DFT results

Crystal & Symmetry & System & Method & Result \\
\hline
Ti2Fe2RhPtAl2 & P-4m2 & - & PBEsol+DMFT & maximum long-time d-shell magnetic moment in the paramagnetic phase 0.650 Bohr magnetons; maximum instantaneous local moment of a d shell 1.756 Bohr magnetons; quasiparticle mass renormalization 1.748 \\
KRhBr6 & R-3, No. 148 & - & PBEsol+DMFT & maximum long-time d-shell magnetic moment in the paramagnetic phase 0.130 Bohr magnetons; maximum instantaneous local moment of a d shell 1.244 Bohr magnetons; quasiparticle mass renormalization 1.034 \\
Ru3Co2Ga5 & R-3m, No. 166 & - & PBEsol+DMFT & maximum long-time d-shell magnetic moment in the paramagnetic phase 0.180 Bohr magnetons; maximum instantaneous local moment of a d shell 1.423 Bohr magnetons; quasiparticle mass renormalization 1.305 \\
Fe2Pt3Pd7 & C2/m, No. 12 & - & PBEsol+DMFT & maximum long-time d-shell magnetic moment in the paramagnetic phase 3.011 Bohr magnetons; maximum instantaneous local moment of a d shell 3.125 Bohr magnetons \\
Fe5Co3B8 & Cm, No. 8 & - & PBEsol+DMFT & maximum long-time d-shell magnetic moment in the paramagnetic phase 1.069 Bohr magnetons; maximum instantaneous local moment of a d shell 1.927 Bohr magnetons; quasiparticle mass renormalization 2.189 \\
rhombohedral Ni3C & - & - & PBEsol+DMFT & maximum long-time d-shell magnetic moment in the paramagnetic phase 0.058 Bohr magnetons; maximum instantaneous local moment of a d shell 1.051 Bohr magnetons; quasiparticle mass renormalization 1.357 \\
VSn2PtSe8 & P3m1 & - & PBEsol+DMFT & maximum long-time d-shell magnetic moment in the paramagnetic phase 1.647 Bohr magnetons; maximum instantaneous local moment of a d shell 2.249 Bohr magnetons; quasiparticle mass renormalization 2.761 \\
Fe5Si7 & I4mm, No. 107 & under biaxial strain of -1% in the (001) plane & PBEsol+DMFT & maximum long-time d-shell magnetic moment in the paramagnetic phase 0.366 Bohr magnetons; maximum instantaneous local moment of a d shell 1.666 Bohr magnetons; quasiparticle mass renormalization 1.448 \\
YFe2Ge2 & I4/mmm, No. 139 & in the YPt2Ge2 lattice & PBEsol+DMFT & maximum long-time d-shell magnetic moment in the paramagnetic phase 1.400 Bohr magnetons; maximum instantaneous local moment of a d shell 2.180 Bohr magnetons; quasiparticle mass renormalization 2.601 \\
Ba2Fe2OSe2H2 & I4/mmm & - & PBEsol+DMFT & maximum long-time d-shell magnetic moment in the paramagnetic phase 3.816 Bohr magnetons; maximum instantaneous local moment of a d shell 3.843 Bohr magnetons \\
V3MnAl2C2 & P3m1, No. 156 & - & PBEsol+DMFT & maximum long-time d-shell magnetic moment in the paramagnetic phase 0.982 Bohr magnetons; maximum instantaneous local moment of a d shell 2.121 Bohr magnetons; quasiparticle mass renormalization 1.723 \\
NaBaCoH6 & F-43m, No. 216 & - & PBEsol+DMFT & maximum long-time d-shell magnetic moment in the paramagnetic phase 0.048 Bohr magnetons; maximum instantaneous local moment of a d shell 1.187 Bohr magnetons \\
TiMn2Se6 & P-3m1, No. 164 & at 1 GPa & PBEsol+DMFT & maximum long-time d-shell magnetic moment in the paramagnetic phase 3.049 Bohr magnetons; maximum instantaneous local moment of a d shell 3.304 Bohr magnetons \\
Mn2AlB2 MAB phase & Cmmm & +2% uniaxial strain along [001] & PBEsol+DMFT & maximum long-time d-shell magnetic moment in the paramagnetic phase 0.537 Bohr magnetons; maximum instantaneous local moment of a d shell 1.895 Bohr magnetons; quasiparticle mass renormalization 1.680 \\
Fe4CoPt3 & P4/mmm, No. 123 & in the Fe4CoNi3 lattice & PBEsol+DMFT & maximum long-time d-shell magnetic moment in the paramagnetic phase 1.284 Bohr magnetons; maximum instantaneous local moment of a d shell 2.152 Bohr magnetons; quasiparticle mass renormalization 2.324 \\
Fe5Co2Ni & Cmm2, No. 35 & - & PBEsol+DMFT & maximum long-time d-shell magnetic moment in the paramagnetic phase 1.904 Bohr magnetons; maximum instantaneous local moment of a d shell 2.402 Bohr magnetons \\
AgNi2VS4 & P-42m, No. 111 & under biaxial strain of -1% in the (001) plane & PBEsol+DMFT & maximum long-time d-shell magnetic moment in the paramagnetic phase 0.409 Bohr magnetons; maximum instantaneous local moment of a d shell 1.769 Bohr magnetons; quasiparticle mass renormalization 1.791 \\
CoPt5Zn4 & P4/mmm & +1% biaxial strain in the (001) plane & PBEsol+DMFT & maximum long-time d-shell magnetic moment in the paramagnetic phase 1.877 Bohr magnetons; maximum instantaneous local moment of a d shell 2.006 Bohr magnetons \\
TiFe4In & F-43m & +2.4% biaxial strain in the (111) plane, other dimensions held & PBEsol+DMFT & maximum long-time d-shell magnetic moment in the paramagnetic phase 1.252 Bohr magnetons; maximum instantaneous local moment of a d shell 2.114 Bohr magnetons; quasiparticle mass renormalization 2.848 \\
MoCl6 & P-31m, No. 162 & at 2 GPa & PBEsol+DMFT & maximum long-time d-shell magnetic moment in the paramagnetic phase 0.042 Bohr magnetons; maximum instantaneous local moment of a d shell 1.700 Bohr magnetons \\
BaMgCo5P2 & P4/mmm, No. 123 & - & PBEsol+DMFT & maximum long-time d-shell magnetic moment in the paramagnetic phase 1.358 Bohr magnetons; maximum instantaneous local moment of a d shell 1.730 Bohr magnetons; quasiparticle mass renormalization 3.457 \\
Zr2TiVS8 & P-3m1 & at 1 GPa & PBEsol+DMFT & maximum long-time d-shell magnetic moment in the paramagnetic phase 0.938 Bohr magnetons; maximum instantaneous local moment of a d shell 1.910 Bohr magnetons; quasiparticle mass renormalization 1.834 \\
CrInTe4 & P2/m & on the lattice of CrAuTe4 & PBEsol+DMFT & maximum long-time d-shell magnetic moment in the paramagnetic phase 3.197 Bohr magnetons; maximum instantaneous local moment of a d shell 3.445 Bohr magnetons \\
YV2Ru3 & P4/mmm, No. 123 & - & PBEsol+DMFT & maximum long-time d-shell magnetic moment in the paramagnetic phase 0.180 Bohr magnetons; maximum instantaneous local moment of a d shell 1.807 Bohr magnetons; quasiparticle mass renormalization 1.174 \\